Calculated properties

At the DFT (LDA) level, a Sr dopant on a W site in huanzalaite (MgWO4) (substituted fraction x = 1/8) shows a calculated HOMO-LUMO gap of 0.286 eV.